Calculated properties

r2SCAN+D3(BJ)-ATM predicts that gamma-Ba₄Ta₂O₉ (#176) has a formation energy of -3.3 eV atom⁻¹.
DFT (PBEsol) predicts that trigonal In₄N₂PSb (#156) has an elastic modulus C44 of 15.06 GPa, a ν (Hill average) of 0.357, a longitudinal wave speed cL in a polycrystal of 4.064 km s⁻¹, a S-wave velocity of the polycrystalline material of 1.917 km s⁻¹ and an elastic Debye temperature θD of 230.3 K.
DFT (PBEsol) gives Ba2AgSb (R3m) a cell volume per atom of 42 Å3/atom.
TPSS predicts that tetragonal TaTi₂W₃ (#123) has an electronic density of states near the Fermi level (within about 0.2 eV) of 1.387 states/eV per atom.